Calculated properties

crystal & functional & remark & thermodynamic threshold energy at 0 K [eV] \\
\hline
gas-phase dissociative ionization e⁻ + Mg(OH)(OiPr) → Mg(OiPr) + OH⁺ + 2 e⁻ & CCSD(T)//ωB97X-D3(BJ) & not checked against measurements & 17.63 \\
gas-phase dissociative electron attachment e⁻ + Si(iPr)Cl3 → Si(iPr)Cl2⁻ + Cl & B2GP-PLYP-D3(BJ)//ωB97X-D3(BJ) & not checked against measurements & 2.57 \\